AM05 run on tetragonal tungsten bronze Nb₅LaK₂O₁₅ in #127, biaxial ε_∥ = -3.6%, (001) plane finished: hole mass (harmonic mean over directions) = 3.544 m_e
mBJ run on TiCaN₂O₈ in #147 finished: hole mass (harmonic mean over directions) = 1.941 m_e
GLLB-SC run on TaNaO₃ in #62, P = 3 GPa finished: hole mass (harmonic mean over directions) = 2.457 m_e
DFT (r2SCAN) run on NiRbCsH₄ in #119 (remark: doubtful) finished: hole mass (harmonic mean over directions) = 8.852 m_e